α-cristobalite SiO2(101) with 2.4 OSiMe3 and 2.4 OH per nm², C atom (in a molecule with no bond to the surface; bonded to H and 2 C; one of 3 alike) of intact adsorbed pyridine, coverage 0.61 per nm² by PBEsol ΔSCF on r2SCAN+rVV10 geometries (remark: not checked against measurements; one of several forms of this termination) => core-level C 1s binding-energy shift relative to C bonded to H and 2 C in gaseous pyridine, a mean over 3 such atoms -0.37 eV
wurtzite BeO (P63mc, No. 186), vacant oxygen site (Va_O), spin state with total moment 1 μB for defect charge +1 and 0 μB for defect charge 0 by r²SCAN (remark: such barriers missed their lab check, and real ones can be far lower) => classical electron-capture energy barrier from the crossing of the configuration-coordinate curves, initial charge +1 1.89 eV, Marcus barrier height for electron trapping at the defect with charge +1 1.61 eV, classical hole-capture energy barrier from the crossing of the configuration-coordinate curves, initial charge 0 0.33 eV, Marcus barrier height for hole trapping at the defect with charge 0 0.32 eV
amorphous In-Ga-Zn oxide (In:Ga:Zn = 3:1:2), H atom (of a hydroxyl; nearest O at 0.965 and 2.83 Å; its O has Zn at 2.14 Å (which has 4 O), In at 2.22 Å (6 O), Zn at 2.23 Å (5 O)) at interstitial H (charge -1; as a hydroxyl; nearest metals Ga at 2.6 Å, In at 2.7 Å, In at 2.7 Å, Zn at 2.8 Å and Zn at 2.8 Å) by r²SCAN (remark: such values missed their lab check, which had only other elements; a learned potential made the glass; metals trap two of the electrons, and in HSE06 such forms are almost never as stable as charge +1; includes a lasting rearrangement of the glass) => ²H quadrupole coupling constant C_Q 0.300 MHz, electric field gradient asymmetry parameter 0.02
CH2CH2OH adsorbed on Ir(111) precovered with 2.9 CH2CHCH2 per nm², 1.03 nm² cell by RPBE//rev-vdW-DF2 (remark: the same calculation in rev-vdW-DF2 missed its lab check on clean surfaces) => formation energy taking CH4(g), H2O(g) and H2(g) as reference states 3.40 eV, E_ads − E_ads(clean surface), positive if weaker 0.99 eV
orthorhombic iridium silicide (IrSi) (Pnma, No. 62), manganese interstitial (Mn_i) by PBEsol on r2SCAN geometries (remark: not checked against measurements) => dissolution energy of Mn, referenced to bulk Mn 1.64 eV
ferroelectric orthorhombic HfO2, nitrogen-strontium pair (N_O–Sr_Hf), charge 0, spin 1/2, on the O site with 3 Hf at a mean 2.10 Å, about C1 symmetry, nucleus: Hf with 6 O at 1.99 to 2.25 Å and 1 N at 2.16 Å, 2.16 Å from the atom with the most spin by DD-PBE0 on HSE06 geometries (remark: the electron may be partly the host's own) => spin-up minus spin-down electron count in the atom's Voronoi cell -0.009 electrons
amorphous In-Ga mixed oxide with a molar In-to-Ga ratio of 1:1, O atom (neighbours Ga at 1.86 Å (which has 4 O), Ga at 1.95 Å (6 O), In at 2.09 Å (6 O); 2.39 Å from the defect) at interstitial H (charge -1; as H on metal; nearest metals Ga at 1.5 Å, In at 2.0 Å, In at 2.8 Å, Ga at 3.1 Å and In at 3.5 Å) by r2SCAN ΔSCF (remark: not checked against measurements; a learned potential made the glass; usually not the lowest form at this charge; without the cell's charged background, about 0.2 eV higher per unit of positive charge) => core-electron binding energy shift ΔCEBE of O 1s from the O mean in the defect-free film -0.66 eV
amorphous In-Ga-Zn-O (In:Ga:Zn = 1:1:2), O atom (of a hydroxyl; neighbours Ga at 1.90 Å (which has 4 O), In at 2.22 Å (6 O), In at 2.47 Å (6 O); H at 1.038 Å; 1.04 Å from the defect) at interstitial H (charge -1; as a hydroxyl; nearest metals Ga at 2.3 Å, Ga at 2.4 Å, In at 2.8 Å, In at 2.8 Å and Zn at 2.9 Å) by HSE06 on r2SCAN geometries (remark: such values missed their lab check; a learned potential made the glass; it may ionize in a larger cell; metals trap two of the electrons, and in HSE06 such forms are almost never as stable as charge +1; includes a lasting rearrangement of the glass) => ¹⁷O quadrupolar coupling constant C_Q 4.20 MHz, electric field gradient asymmetry parameter 0.19
reaction Sc(Me-amd)Cp2* → ScCp2* + Me-amd* on Sc/Si-terminated ScSi(010) (axes c < a < b), Me-amd: N,N'-dimethylacetamidinate by harmonic transition-state theory on RPBE//rev-vdW-DF2 => log10 of the reverse rate coefficient in s⁻¹ per surface site at 300 °C, for unit coverages of the reacting species -0.2, log10 of the fraction of gas-phase collisions with the surface that lead to reaction at 300 °C -13.5
Ba/W co-substituted Pca2₁ ZrO2 (Ba on 3.12% of cation sites, W on 3.12% of cation sites), zero stress, single Zr30BaWO64 SQS, homogeneous polarization switching via Pbcm, O ions crossing the cation planes by r2SCAN+rVV10 => mean anion shift relative to the cation sublattice 0.706 Å, mean effective charge of an anion over its switching displacement -2.03 e
Ru(PF3)5 adsorbed on Ru(0001) precovered with 5.0 O per nm², 1.59 nm² cell by RPBE//rev-vdW-DF2 (remark: the same calculation in rev-vdW-DF2 missed its lab check on clean surfaces) => binding energy to the surface (negative if bound) 0.43 eV, E_ads − E_ads(clean surface), positive if weaker 0.01 eV
an NbOI2-type monolayer of NbOCl2, at +4% strain along the halogen-bridged axis with the other axis held, relaxed from a polar start by GGA-PBEsol (remark: not checked against measurements) => periodicity along the metal-oxygen chain axis 3.868 Å, lattice vector length along the halogen-bridged axis 6.916 Å, thickness t between the top and bottom planes of atoms 3.82 Å, dimerization amplitude Δd, long minus short M–M distance across the halogen bridges 0.900 Å, in-plane 2D electric polarization 135 pC/m, effective charge per metal atom averaged over the polar displacement 10.1 e
regular Ge-Ge bond with added NH near the interface of GeO2 on Ge(001), distance from interface 1 into the Ge: 1.1 Å by HSE (remark: one site in one model) => spin-only total magnetic moment of the supercell, charge state -1 1 μB, Hirshfeld spin population of the most spin-polarized atom, Ge, charge state -1 0.22 μB
amorphous In-Ga-Zn-O (In:Ga:Zn = 2:1:2), O atom (neighbours Zn at 1.92 Å (which has 4 O), Zn at 2.00 Å (4 O), In at 2.09 Å (5 O), Zn at 2.50 Å (4 O); 3.13 Å from the defect) at interstitial H (charge -1; as H on metal; nearest metals Zn at 1.6 Å, Ga at 2.9 Å, In at 3.0 Å, Zn at 3.0 Å and In at 3.5 Å) by r²SCAN (remark: not checked against measurements; a learned potential made the glass; usually not the lowest form at this charge; without the cell's charged background, about 0.2 eV higher per unit of positive charge; with the core hole its sign may differ) => initial-state O 1s core-level binding energy shift relative to the O average in the defect-free film -0.08 eV, ΔEB(O 1s, initial state) with respect to the same site in the defect-free cell -0.56 eV
α-Al2O3 (R-3c), Cl on O's site next to Zr on Al's site, charge 0, spin 1, about C1 symmetry, nucleus: O with 3 Al at 1.78 to 1.92 Å and 1 Zr at 2.11 Å, 2.11 Å from the atom with the most spin by r2SCAN on HSE06 geometries (remark: the ground state is unsure; the sign means little, as η is near 1) => ¹⁷O NQCC 2.22 MHz
Mg diffusion along the Σ17 (410)[001] symmetric tilt grain boundary in fcc Cu by GGA-PBEsol (remark: the same calculation in r2SCAN missed its lab check) => substitutional Mg energy relative to the most stable Mg site there 0.00 eV, relative energy of the substitutional Mg–vacancy pair on Cu sites, referenced to the most stable Mg state there 0.48 eV, ΔE_int for Mg (interstitial or interstitialcy, relative to the most stable Mg state there) 0.35 eV
amorphous In-Ga-Zn-O (In:Ga:Zn = 2:1:3), O atom (bonded to 2 In, 1 Ga and 1 Zn at 1.88 to 2.26 Å), undefected host, quenched structure no. 5 by r²SCAN (remark: such values missed their lab check; a learned potential made the glass; the sign means little, as η is near 1) => ¹⁷O quadrupolar coupling constant C_Q -1.86 MHz, electric field gradient asymmetry parameter 0.98
RuSi (Pm-3m), interstitial Ga by optB86b-vdW on r2SCAN geometries (remark: not checked against measurements; it pushes an atom of Si off its site) => dissolution energy of Ga, referenced to bulk Ga 6.22 eV
hafnon (HfSiO4), vanadium substitutional on hafnium, charge 0, spin 1/2, about D2d symmetry, nucleus: O with 1 Si at 1.62 Å and 2 Hf at 2.12 to 2.26 Å, 4.04 Å from the atom with the most spin, mean of 8 alike by PBEsol on HSE06 geometries (remark: the sign means little, as η is near 1) => ¹⁷O NQCC -2.56 MHz
amorphous InGaZnO4 surface model (OH coverage = 6.9 nm⁻²), band of the bend of OH bonded to two Zn (mixed with the bend of OH bonded to Ga and In; the lower in wavenumber of 2 such; one mode per cell) at the reacting site before the step O-H* + O-AlMe2* → (O)2AlMe* + CH4 (earlier: AlMe3 monomer binds at O-H and loses Me as CH4), computational cell 1.2 nm² in area by rev-vdW-DF2 (remark: not checked against measurements; one small patch, and a learned potential made the glass) => out-of-plane IR intensity per cell 0.0 km/mol
amorphous Ga-Zn oxide (Ga:Zn = 1:2), Ga atom (with a share of the trapped electrons; neighbours O at 1.94, 1.94 and 2.02 Å; nearest metal Zn at 2.43 Å; 1.6 Å from the defect) at an O vacancy holding one H (charge -1; as H on metal; the missing O was bonded to 1 Ga and 2 Zn; nearest metals Zn at 1.5 Å, Ga at 1.6 Å, Zn at 1.9 Å, Ga at 3.2 Å and Zn at 3.2 Å) by LAK on r2SCAN geometries (remark: such values missed their lab check; a learned potential made the glass; metals trap two of the electrons, and in HSE06 such forms are almost never as stable as charge +1) => ⁷¹Ga quadrupole coupling constant (C_Q) -29.9 MHz, electric field gradient asymmetry parameter 0.75
In on Ta's site in amorphous Ta75Si25, mean over sites by RPBE on r2SCAN geometries (remark: not checked against measurements; a learned potential made the glass; only 1 site gave a value; sites were chosen for an easy hop of the host's atom) => energy barrier for hopping into an adjacent Ta vacancy 0.15 eV, relative activation energy for vacancy hopping vs Ta (barrier difference less binding) -0.76 eV
cubic indium phosphide (InP) (F-43m, No. 216), undissociated screw dislocation with interstitial Cu at its core,, Burgers vector 1/2⟨110⟩, line along ⟨110⟩, core structure: glide set, reconstructed with a double period, one defect per 16.7 Å of line by HSE06 on r2SCAN geometries (remark: not checked against measurements) => thermodynamically stable defect charge state at the core, midgap Fermi level 1 e, thermodynamically stable defect charge state in bulk, midgap Fermi level 1 e, core-site defect level (+1/-1) above bulk Ev 1.08 eV
amorphous In-Zn mixed oxide with a molar In-to-Zn ratio of 5:1, In atom (bonded to 5 O at 2.07 to 2.22 Å) (the lower in coupling of 2 such), undefected host, quenched structure no. 7 by HSE06 on r2SCAN geometries (remark: such values missed their lab check, which had only other elements; a learned potential made the glass) => ¹¹⁵In C_Q 318 MHz
clean (111) surface of Cu2O, Si atom (in SiH3; bonded to 3 H, and to O and Cu of the surface) of reacted SiH4 (split into SiH3 (on Cu and O) and H (on Cu)), at a coverage of 0.81/nm² by PBEsol ΔSCF on r2SCAN+rVV10 geometries (remark: not checked against measurements; another termination may be more stable; the surface is metastable, as it has a lower form; includes a rearrangement of the slab; other products may be lower) => Si 2p3/2 binding energy shift relative to Si bonded to 4 H in gas-phase SiH4 -0.83 eV
GeS2 in the amorphous state, one triplet O2 molecule, static structure, most stable location in one simulation box, center-to-nearest-atom distance in undisturbed glass: 3.28 Å, shortest contact: O···Ge 3.02 Å by r2SCAN+rVV10 (remark: a learned potential made the glass; the search can miss sites where the gas takes an electron or reacts) => total Bader charge of the molecule -0.06 e, fraction of the free-molecule spin retained on the molecule 0.98, separation of the bonded atoms in the molecule 1.227 Å, max. glass-atom displacement 0.14 Å, deformation energy of the glass 0.01 eV
hexagonal titanium aluminum carbide (Ti2AlC) (P63/mmc, No. 194), (11-20) cleavage, MAX-phase structure, cut between atomic planes 1.53 Å apart, with Ti, Al and C outermost on both sides by r²SCAN (remark: r2SCAN probably overstates the clean faces' magnetism) => rigid decohesion energy at an opening of 1.4 Å 3.869 J/m2, rigid decohesion energy at an opening of 1.9 Å 4.625 J/m2, rigid decohesion energy at an opening of 2.6 Å 5.119 J/m2, rigid decohesion energy at an opening of 3.6 Å 5.368 J/m2, unrelaxed cleavage energy at full separation 5.467 J/m2
magnesium oxide (MgO), gallium-scandium pair (Ga_Mg–Sc_Mg), charge +1, spin 1/2, about C2v symmetry, nucleus: Mg with 6 O at 2.02 to 2.15 Å, 4.38 Å from the atom with the most spin, mean of 2 alike by r2SCAN on HSE06 geometries (remark: this charge is never the stable one; the isotropic part lacks core polarization) => A_iso(²⁵Mg) -7.10 MHz, axial component b of the ²⁵Mg hyperfine tensor (A∥ = A_iso + 2b) -0.38 MHz
gas-phase dissociative ionization e⁻ + Hf(OMe)4(thf) → Hf(OMe)3(thf) + OCH3⁺ (rearranged) + 2 e⁻, thf: tetrahydrofuran by r2SCAN-D4//ωB97X-D3(BJ) (remark: not checked against measurements) => Eth (thermochemical, 0 K) 12.29 eV
CuAl2 (I4/mcm), K on Cu's site by r²SCAN (remark: not checked against measurements) => K impurity formation energy, referenced to bulk K and bulk Cu 5.65 eV
amorphous In-Ga-Zn-O (In:Ga:Zn = 2:3:1), O atom (bonded to 3 In and 1 Ga; 2.73 Å from the defect) at interstitial H (charge +1; as a hydroxyl; nearest metals In at 2.5 Å, In at 2.6 Å, In at 2.8 Å, In at 2.9 Å and Ga at 3.1 Å) by r²SCAN (remark: such values missed their lab check; a learned potential made the glass) => ¹⁷O quadrupolar coupling constant C_Q 2.74 MHz, electric field gradient asymmetry parameter 0.55
InSb (F-43m) at a substitutional Tl doping level of 4.5×10²⁰ cm⁻³ (In-site dopant fraction x = 3.12%), periodic impurity array (q = 0), undoped r2SCAN+rVV10 latt. params., w/o SOC by TASK on r2SCAN geometries (remark: not checked against measurements) => rms electron–defect scattering matrix element of the dopant multiplied by supercell volume Ω, for q = 0.83 Å⁻¹ at 0.74 eV from the conduction band edge 110 eV Å³